Simulation summary

Crystal & Space group & Functional & Remark & ΔE_ads(NH2) at the r²SCAN level [eV] \\
\hline
Y3Ni4P4 & Immm & r2SCAN meta-GGA & −1.56 eV on another face & -1.16 \\